Calculated properties

Within r²SCAN+rVV10, HgSrNa in P4/nmm, no. 129 is found to have a calculated density of 5.01 g/cm³, an E_hull (compound itself excluded from the hull) of 112 meV/atom, an atomization energy per atom of 1.55 eV per atom and a DOS(E_F) of 0.49 per eV per atom.